{"compound": "ordered BiSbS1.5Se1.5", "space_group": "R3m", "system": "at a pressure of 2 GPa", "method": "PBE+D3(BJ)", "atomic volume [Å³/atom]": 24.7}
{"compound": "L12 Ni3Mn", "system": "ε_biax = -1% in the (111) plane", "observed": "unstrained Ni3Mn (Cu3Au(L1_2) type, ordered, Pm-3m): saturation moment per atom = 1.1 μB (extrapolated to 0 K, highest reported value)", "method": "PBE", "magnetic moment [Bohr magnetons per atom]": 1.13}
{"compound": "RuPdIrSi6", "space_group": "P3m1", "method": "MACE-MPA-0 (machine-learned potential)", "formation energy from the elements [eV per atom]": -0.34}
{"compound": "Ti3W3Al2C4", "space_group": "P-3m1", "method": "PBEsol", "mass per unit volume [g/cc]": 9.113, "average nearest-neighbor distance [Å]": 2.215, "lattice parameter a [Å]": 3.002, "c [Å]": 18.61, "average first-shell bond length around the W site [Å]": 2.141}
{"compound": "HfWTi2O8", "space_group": "P-4m2", "method": "PBE", "formation energy from the elements [eV per atom]": -2.82}
{"compound": "SnSeS", "space_group": "Imma", "method": "PBEsol", "theoretical Eg^dir [eV]": 0.255}
{"compound": "LiFeF4", "space_group": "I41/amd", "system": "at 5 GPa", "method": "PBE", "remark": "not the ground state", "lattice parameter a [Å]": 6.260, "c [Å]": 6.626, "mass per unit volume [g/cc]": 3.550, "average nearest-neighbor distance [Å]": 1.815, "minimum distance from F to its nearest neighbors [Å]": 1.797, "longest F–X distance (X = first-shell neighbor) [Å]": 1.902}
{"compound": "Sc8YInN10", "space_group": "P-1", "method": "MACE-MPA-0 (machine-learned potential)", "atomic volume [Å³/atom]": 12.0}
{"compound": "ordered W0.25Mo0.75O2", "space_group": "P-6m2", "method": "rev-vdW-DF2", "formation energy from the elements [eV per atom]": -2.08}
{"compound": "Ba2MgCrO6", "space_group": "P4/mmm", "method": "CHGNet 0.3.0 (machine-learned potential)", "minimum optical phonon frequency ω_min at the Γ point (imaginary modes negative) [cm^-1]": -252.8}
{"compound": "NaAsTe2", "space_group": "P4/mbm", "system": "at 4.5 GPa", "method": "PBEsol", "mean density of states in a window of roughly ±0.2 eV centred on EF [states/eV per atom]": 0.521}
{"compound": "MnFePd3Pt3", "space_group": "P2/m", "method": "MACE-MPA-0 (machine-learned potential)", "remark": "without LO-TO splitting", "highest phonon wavenumber at q = 0 (without LO–TO splitting) [cm^-1]": 204}